First-principles data

formula, space group, case, theory, theoretical bandgap energy [eV]
rhombohedral ordered In₀.₈Al₀.₂N, "R3m, No. 160", -4.5% uniaxial strain parallel to [11̄00], HSE, 0.85